Calculated properties

- LaScBiAlO6 [No. 146], -3.6% strain along the [1-100] axis, no transverse cell relaxation: DFT (PBE) average distance from each atom to its closest neighbor 2.015 Å, shortest center-to-vertex distance in the Sc coordination polyhedron 2.055 Å, longest center-to-vertex distance in the Sc coordination polyhedron 2.232 Å
- SnGeS4 [P-3m1], on the lattice of SnGeSe4: rev-vdW-DF2 average distance from each atom to its closest neighbor 2.580 Å, mean distance d_avg of the 3 nearest atoms from the S site 2.580 Å
- NbMoNi4Al2 [P4/mmm], +3% shear strain between [001] and [100]: DFT (PBEsol) average distance from each atom to its closest neighbor 2.504 Å, shortest center-to-vertex distance in the Mo coordination polyhedron 2.509 Å, longest center-to-vertex distance in the Mo coordination polyhedron 2.545 Å
- Ca2TiNbO6 [P4/mmm], on the lattice of Sr2TiNbO6: DFT (PBE) average distance from each atom to its closest neighbor 2.135 Å, mean distance d_avg of the 12 nearest atoms from the Ca site 2.835 Å
- Pt3NiSi4 [No. 11], [100]–[010] shear strain: +3.6%: DFT (PBEsol) average distance from each atom to its closest neighbor 2.360 Å, shortest center-to-vertex distance in the Ni coordination polyhedron 2.284 Å, longest center-to-vertex distance in the Ni coordination polyhedron 2.510 Å
- TiTaCo2Si2 [Pmn21], +1.5% uniaxial strain along [001], other dimensions held: DFT (PBEsol) average distance from each atom to its closest neighbor 2.381 Å, shortest center-to-vertex distance in the Ti coordination polyhedron 2.590 Å, longest center-to-vertex distance in the Ti coordination polyhedron 2.873 Å
- BaSrCoNiO5 [No. 47], -4.5% biaxial strain parallel to (100), zero out-of-plane strain: DFT (PBE) average distance from each atom to its closest neighbor 2.024 Å, shortest center-to-vertex distance in the Sr coordination polyhedron 2.632 Å, longest center-to-vertex distance in the Sr coordination polyhedron 2.664 Å
- TaNbAs2P2 [No. 8], +3% strain along the [001] axis, no transverse cell relaxation: DFT (PBEsol) average distance from each atom to its closest neighbor 2.537 Å, shortest center-to-vertex distance in the Nb coordination polyhedron 2.601 Å, longest center-to-vertex distance in the Nb coordination polyhedron 3.306 Å